Calculated properties

| compound | space group | system | method | work function φ [eV] |
|---|---|---|---|---|
| HfZrCoAs (hafnium zirconium cobalt arsenide) | P2$_1$/m, no. 11 | (001) surface, 14.0 Å thick | r2SCAN meta-GGA | 2.57 |